| Formula | Method | Remark | Atomic adsorption energy with respect to the isolated atom (negative means binding) [eV] |
|---|---|---|---|
| adsorbed W monomer on compressively strained Pt(111) (3%, biaxial) | DFT-PBEsol | the same calculation in r2SCAN+rVV10 missed its lab check on metal adatoms | -6.493 |
| a single Pd adatom on two layers of pseudomorphic Pd on Mo(110) | r2SCAN+rVV10 | this method missed its lab check on metal adatoms; the adatom is partly embedded, or the surface buckles under it; probably depends on the cell's size; the added element's arrangement is assumed | -3.474 |
| a single W adatom on Cu(111) with a quarter monolayer of N | DFT-PBEsol | the same calculation in r2SCAN+rVV10 missed its lab check on metal adatoms; the adatom is metastable, as it's lower once it enters or rearranges the surface; the added element's arrangement is assumed | -10.85 |
| W/Rh(111) (single adatom, 1.5% biaxial tensile strain) | DFT-PBEsol | the same calculation in r2SCAN+rVV10 missed its lab check on metal adatoms | -7.455 |